Computed values

ωB97M-V//ωB97X-D3(BJ) run on gas-phase dissociative ionization e⁻ + AlMe3(NHMe2) → AlMe3⁺ + HNMe2 + 2 e⁻ (remark: not checked against measurements) finished: E_th (thermochemical, 0 K) = 10.06 eV